Calculations on the reaction Hf(NMe2)4 → C8H23HfN4* + H* (by C-H scission; Hf(NMe2)4 = tetrakis(dimethylamido)hafnium) at a full inhibitor layer of ethanethiol (bound by EtSH → C2H5S* + ½ H2; 6.1 per nm²) on bare W(110) (1.48 nm² cell, gas at 10 Pa) with transition-state theory on rev-vdW-DF2//r2SCAN+rVV10 (remark: not checked against measurements; the inhibitors move aside, over an unknown barrier; with estimated vibrations) yield an Arrhenius activation energy referenced to the adsorbed state at 250 °C of 2.32 eV, a log10 k_fwd (k_fwd in s⁻¹, adsorbed reactant) at 250 °C of -13.8 and a log10 of the reaction probability at 250 °C of -29.9.
Calculations on the reaction O-H* + Mo(C6H6)2 → O-Mo(C6H6)(C6H6·H)* at a full inhibitor layer of (dimethylamino)trimethylsilane (bound by SiMe3(NMe2) + H* → SiC3H9* + C2H7N; 2.8 per nm²), less one molecule per cell, on a-SiO2 (4.1 OH/nm²) (1.45 nm² periodic slab, gas held at 10 Pa) with transition-state theory on HSE06-D3(BJ)//r2SCAN+rVV10 (remark: not checked against measurements; one patch of a glass that a learned potential made; the slab has a lower form; with estimated vibrations) yield an Arrhenius activation energy referenced to the adsorbed state at 250 °C of 2.26 eV, a log10 k_fwd (k_fwd in s⁻¹, adsorbed reactant) at 250 °C of -9.8 and a log10 of the reverse rate constant in s⁻¹ at 250 °C of 1.4.
Calculations on the reaction N-H* + Ta(NMe2)5 → N-Ta(NMe2)4* + HNMe2 (Ta(NMe2)5 = pentakis(dimethylamido)tantalum) on amorphous Si3N4 with 4.3 NH2 and 4.3 NH per 100 Å² of surface (1.16 nm² periodic slab, gas held at 10 Pa) with transition-state theory on ωB97M-V//r2SCAN+rVV10 (remark: r2SCAN+rVV10 missed its lab check on sticking probabilities; its edge-sharing tetrahedra may be unusually reactive; one patch of a glass that a learned potential made; the slab has a lower form) yield an Arrhenius activation energy referenced to the adsorbed state at 250 °C of 0.63 eV, a log10 k_fwd (k_fwd in s⁻¹, adsorbed reactant) at 250 °C of 5.6, a log10 of the reverse rate constant in s⁻¹ at 250 °C of 5.8 and a log10 of the reaction probability at 250 °C of -2.9.
With transition-state theory on optB88-vdW//r2SCAN+rVV10, we obtain for the reaction O-H* + MoCl5 → O-MoCl4* + HCl at a full inhibitor layer of trimethoxy(propyl)silane (bound by Si(nPr)(OMe)3 + H* → SiC5H13O2* + CH4O; 1.8 per nm²) on TiN(111) covered by a complete O layer continuing the N sublattice, with H on one third of the O atoms (1.62 nm² periodic slab, gas held at 10 Pa) (remark: not checked against measurements; each molecule is taken to wait as the bound ion; from a constrained structure, not a true saddle; the adsorbed precursor is ionized, so this holds only at about one per cell; with estimated vibrations) an Arrhenius activation energy referenced to the adsorbed state at 400 °C of 0.84 eV and a log10 k_fwd (k_fwd in s⁻¹, adsorbed reactant) at 400 °C of 7.1.
With transition-state theory on rev-vdW-DF2//r2SCAN+rVV10, we obtain for the reaction RuCp2 → C10H9Ru* + H* (by C-H scission; RuCp2 = bis(cyclopentadienyl)ruthenium) at a full inhibitor layer of butylphosphonic acid (bound by BuPO3H2 → PC4H10O3* + ½ H2; 5.7 per nm²) on bare (0001) face of ruthenium (1.57 nm² periodic slab, gas held at 10 Pa) (remark: not checked against measurements; a structure isn't fully relaxed; an inhibitor lifts off the surface, over an unknown barrier; from a constrained structure, not a true saddle; includes a rearrangement of the surface; the inhibitors move aside, over an unknown barrier; the reference layer relaxed to a lower form; with estimated vibrations) an Arrhenius activation energy referenced to the adsorbed state at 250 °C of 4.90 eV, a log10 k_fwd (k_fwd in s⁻¹, adsorbed reactant) at 250 °C of -35.1 and a log10 of the reaction probability at 250 °C of -46.7.
With transition-state theory on HSE06-D3(BJ)//r2SCAN+rVV10, we obtain for the reaction C3H9OSi* + H2O → C3H10OSi + OH* at a full inhibitor layer of (dimethylamino)trimethylsilane (bound by SiMe3(NMe2) + H* → SiC3H9* + C2H7N; 2.5 per nm²) on amorphous HfO2 with 6.7 OH per nm² (1.19 nm² cell, gas at 10 Pa) (remark: r2SCAN+rVV10 missed its lab check on layers' densities and losses; one patch of a glass that a learned potential made) an Arrhenius activation energy referenced to the adsorbed state at 250 °C of 0.97 eV, a log10 k_fwd (k_fwd in s⁻¹, adsorbed reactant) at 250 °C of 3.1, a log10 of the reverse rate constant in s⁻¹ at 250 °C of 8.8, an Arrhenius activation energy of the gaseous product's desorption step, 250 °C of 0.64 eV, a common logarithm of k_des in s⁻¹ for the volatile product at 250 °C of 11.0 and a log10 of the reaction probability at 250 °C of -6.0.
Calculations on the reaction O-H* + MoO2Cl2 → O-MoO2Cl* + HCl at a full inhibitor layer of 1,3-diisopropylimidazol-2-ylidene (bound by IiPr → IiPr*; 0.9 per nm²) on a-Al2O3 (7.2 OH/nm²) (1.11 nm² periodic slab, gas held at 10 Pa) with transition-state theory on optB88-vdW//r2SCAN+rVV10 (remark: not checked against measurements; one patch of a glass that a learned potential made; the slab has a lower form; with estimated vibrations) yield an Arrhenius activation energy referenced to the adsorbed state at 400 °C of 0.71 eV, a log10 k_fwd (k_fwd in s⁻¹, adsorbed reactant) at 400 °C of 7.9, a log10 of the reverse rate constant in s⁻¹ at 400 °C of 7.4, an Arrhenius activation energy of the gaseous product's desorption step, 400 °C of 0.70 eV, a common logarithm of k_des in s⁻¹ for the volatile product at 400 °C of 9.9 and a log10 of the reaction probability at 400 °C of 0.0.
Calculations on the reaction C6H6N* + H2O → aniline + OH* at a full inhibitor layer of aniline (bound by aniline → C6H6N* + ½ H2; 5.4 per nm²) on bare (111) face of copper (1.48 nm² periodic slab, gas held at 10 Pa) with transition-state theory on r2SCAN+rVV10 (remark: this method missed its lab check on layers' densities and losses; the reference surface relaxed to a lower form) yield an Arrhenius activation energy referenced to the adsorbed state at 250 °C of 0.23 eV, a log10 of the prefactor of the reaction from the adsorbed state in s⁻¹ at 250 °C of 12.7, a log10 k_fwd (k_fwd in s⁻¹, adsorbed reactant) at 250 °C of 10.5, a log10 of the reverse rate constant in s⁻¹ at 250 °C of 12.4 and a log10 of the reaction probability at 250 °C of -4.9.
Calculations on the reaction C6H17N2Si* + H2 → SiMe2(NMe2)2 + H* at a full inhibitor layer of bis(dimethylamino)dimethylsilane (bound by SiMe2(NMe2)2 → SiC6H17N2* + ½ H2; 0.7 per nm²) on bare (0001) face of cobalt (1.47 nm² periodic slab, gas held at 10 Pa) with transition-state theory on rev-vdW-DF2//r2SCAN+rVV10 (remark: r2SCAN+rVV10 missed its lab check on layers' densities and losses; a higher saddle may lie on the way; includes a rearrangement of the surface) yield an Arrhenius activation energy referenced to the adsorbed state at 250 °C of 0.38 eV and a log10 k_fwd (k_fwd in s⁻¹, adsorbed reactant) at 250 °C of 11.8.
Calculations on the reaction Hf(NMe2)4 → C8H23HfN4* + H* (by C-H scission; Hf(NMe2)4 = tetrakis(dimethylamido)hafnium) at a full inhibitor layer of acetylacetone (enol) (bound by Hacac → C5H7O2* + ½ H2; 2.4 per nm²), less one molecule per cell, on bare (111) face of platinum (1.67 nm² periodic slab, gas held at 10 Pa) with transition-state theory on r2SCAN+rVV10 (remark: not checked against measurements; with estimated vibrations) yield an Arrhenius activation energy referenced to the adsorbed state at 250 °C of 0.29 eV, a log10 of the prefactor of the reaction from the adsorbed state in s⁻¹ at 250 °C of 9.2, a log10 k_fwd (k_fwd in s⁻¹, adsorbed reactant) at 250 °C of 6.4, a log10 of the reverse rate constant in s⁻¹ at 250 °C of 5.4 and a log10 of the reaction probability at 250 °C of -0.9.
With transition-state theory on r2SCAN+rVV10, we obtain for the reaction Ru(EtCp)2 → C14H17Ru* + H* (by C-H scission; Ru(EtCp)2 = bis(ethylcyclopentadienyl)ruthenium) at a full inhibitor layer of acetylacetone (enol) (bound by Hacac → C5H7O2* + ½ H2; 3.3 per nm²) on bare (110) face of molybdenum (1.54 nm² periodic slab, gas held at 10 Pa) (remark: not checked against measurements; with estimated vibrations) an Arrhenius activation energy referenced to the adsorbed state at 250 °C of 2.33 eV, a log10 of the prefactor of the reaction from the adsorbed state in s⁻¹ at 250 °C of 12.9, a log10 k_fwd (k_fwd in s⁻¹, adsorbed reactant) at 250 °C of -9.5, a log10 of the reverse rate constant in s⁻¹ at 250 °C of 4.6 and a log10 of the reaction probability at 250 °C of -22.3.